{"formula": "Y5Zn2Bi", "sg": "I4/mcm", "xc": "r2SCAN meta-GGA", "resistivity times mean free path along worst axis [×10⁻¹⁶ Ω m²]": 42.3, "spin polarisation of current [%]": 7}
{"formula": "CrGeAsO", "sg": "Pmc21", "xc": "r2SCAN meta-GGA", "resistivity times mean free path along worst axis [×10⁻¹⁶ Ω m²]": 188}
{"formula": "Ti5FeIr4", "sg": "P4/mmm", "xc": "r2SCAN meta-GGA", "resistivity times mean free path along worst axis [×10⁻¹⁶ Ω m²]": 12.1, "spin polarisation of current [%]": 20}
{"formula": "Sc5CuGa4", "sg": "P4/mmm", "xc": "r2SCAN meta-GGA", "resistivity times mean free path along worst axis [×10⁻¹⁶ Ω m²]": 25.8}
{"formula": "Sc5Zn2Sb", "sg": "I4/mcm", "xc": "r2SCAN meta-GGA", "resistivity times mean free path along worst axis [×10⁻¹⁶ Ω m²]": 39.3}
{"formula": "BaMg2ZnIn", "sg": "I4mm", "xc": "r2SCAN meta-GGA", "resistivity times mean free path along worst axis [×10⁻¹⁶ Ω m²]": 17.8}
{"formula": "La4AuTeSe2", "sg": "P2/m", "xc": "r²SCAN+rVV10", "resistivity times mean free path along worst axis [×10⁻¹⁶ Ω m²]": 34.5, "spin polarisation of current [%]": -4}
{"formula": "V4Ru3Ir", "sg": "Pmmm", "xc": "r2SCAN meta-GGA", "resistivity times mean free path along worst axis [×10⁻¹⁶ Ω m²]": 8.39, "spin polarisation of current [%]": 43}
{"formula": "NbAlB4", "sg": "P6/mmm", "xc": "r2SCAN meta-GGA", "resistivity times mean free path along worst axis [×10⁻¹⁶ Ω m²]": 24.6}
{"formula": "Hf5NbIn2", "sg": "I4/mmm", "xc": "r2SCAN meta-GGA", "resistivity times mean free path along worst axis [×10⁻¹⁶ Ω m²]": 20.9}
{"formula": "YMgAl", "sg": "P63/mmc", "xc": "r2SCAN meta-GGA", "resistivity times mean free path along worst axis [×10⁻¹⁶ Ω m²]": 37.1}
{"formula": "Sc5InGa6", "sg": "Immm", "xc": "r2SCAN meta-GGA", "resistivity times mean free path along worst axis [×10⁻¹⁶ Ω m²]": 38.5}
{"formula": "LaRh2Al2", "sg": "I4/mmm", "xc": "r2SCAN meta-GGA", "resistivity times mean free path along worst axis [×10⁻¹⁶ Ω m²]": 79.1}
{"formula": "Mg14NiBi", "sg": "P-6m2", "xc": "r2SCAN meta-GGA", "resistivity times mean free path along worst axis [×10⁻¹⁶ Ω m²]": 18.4}
{"formula": "Nb4AuC2Se", "sg": "P-6m2", "xc": "r2SCAN meta-GGA", "resistivity times mean free path along worst axis [×10⁻¹⁶ Ω m²]": 36.4}
{"formula": "Zr6N", "sg": "P-31m", "xc": "r2SCAN meta-GGA", "resistivity times mean free path along worst axis [×10⁻¹⁶ Ω m²]": 24.7}